{"formula": "the reaction CH3CH2OH* → CH3CH2O* + H* on Ir(111) precovered with 2.9 CH2CHCH2 per nm²", "case": "1.03 nm² cell", "xc": "RPBE//rev-vdW-DF2", "remark": "the layer rearranges into a higher form than its reference, and a lower one may exist", "reverse activation barrier from the separately adsorbed products [eV]": 0.50}
{"formula": "reaction Al(CH3)* → Al* + CH3* on Al/Rh-terminated RhAl(110) precovered with 5.9 Al(CH3) per nm²", "case": "1.01 nm² of surface per periodic cell", "xc": "rev-vdW-DF2", "remark": "this method missed its lab check on clean surfaces' barriers; the layer rearranges into a higher form than its reference, and a lower one may exist; the barrier may be too high, as the path starts above the reactants' lowest state; the saddle has no imaginary mode on a rigid slab", "reverse activation barrier from the separately adsorbed products [eV]": 0.15}
{"formula": "SiH2I2(ads) → SiHI2(ads) + H(ads) on Si-terminated Mo3Si(110), PF3-precovered at 3.7 nm⁻²", "case": "1.35 nm² of surface per periodic cell", "xc": "r²SCAN+rVV10//rev-vdW-DF2", "remark": "the same calculation in rev-vdW-DF2 missed its lab check on clean surfaces' barriers; the layer rearranges into a higher form than its reference, and a lower one may exist; an adsorbed state may be short-lived; the saddle is mainly another motion than the bond's breaking", "reverse activation barrier from the separately adsorbed products [eV]": 0.33}
{"formula": "the reaction SiH4* + Br* → SiH3* + HBr* on Si-terminated tetragonal MoSi2(112) precovered with 6.5 Br per nm²", "case": "1.24 nm² cell", "xc": "optB88-vdW//rev-vdW-DF2", "remark": "the same calculation in rev-vdW-DF2 missed its lab check on clean surfaces' barriers; the surface itself rearranges; the layer rearranges into a higher form than its reference, and a lower one may exist; the layer has a lower arrangement that the search missed", "reverse activation barrier from the separately adsorbed products [eV]": 1.19}
{"formula": "BH3* + I* → BH2* + HI* on Mo(321) predosed to 6.3 I per nm²", "case": "1.11 nm² of surface per periodic cell", "xc": "r²SCAN+rVV10//rev-vdW-DF2", "remark": "the same calculation in rev-vdW-DF2 missed its lab check on clean surfaces' barriers; an adsorbed state may be short-lived; the barrier may be too high, as the path starts above the reactants' lowest state; the layer rearranges into a higher form than its reference, and a lower one may exist", "reverse activation barrier from the separately adsorbed products [eV]": 1.02}
{"formula": "the reaction SiH2Cl2* → SiHCl2* + H* on Si-terminated C54-TiSi2(111) precovered with 5.9 I per nm²", "case": "1.36 nm² cell", "xc": "optB88-vdW//rev-vdW-DF2", "remark": "the same calculation in rev-vdW-DF2 missed its lab check on clean surfaces' barriers; the surface itself rearranges; an adsorbed state may be short-lived; the layer has a lower arrangement that the search missed; counts from the reactant's rearranged layer; the top may be too high, as its layer is in a higher form than the reactant's", "reverse activation barrier from the separately adsorbed products [eV]": 0.87}
{"formula": "reaction CH3C(C)C(C)CH3* → 2 CH3CC* on Ru/Si-terminated CsCl-type RuSi(110) precovered with 14.4 Si per nm²", "case": "0.97 nm² of surface per periodic cell", "xc": "RPBE//rev-vdW-DF2", "remark": "the surface itself rearranges; the barrier may be too low, as DFT didn't follow the whole path", "reverse activation barrier from the separately adsorbed products [eV]": 1.45, "energy of the transition state less that on the clean surface, both relative to the gas [eV]": 0.73}
{"formula": "the reaction SiH3CH3* → CH3* + SiH3* on Si-terminated tetragonal WSi2(112) precovered with 14.5 Si per nm²", "case": "1.24 nm² cell", "xc": "r²SCAN+rVV10//rev-vdW-DF2", "remark": "the same calculation in rev-vdW-DF2 missed its lab check on clean surfaces' barriers; the surface itself rearranges; an adsorbed state may be short-lived; the layer rearranges into a lower form than its reference; the search may have missed a lower arrangement of the layer", "reverse activation barrier from the separately adsorbed products [eV]": 3.44}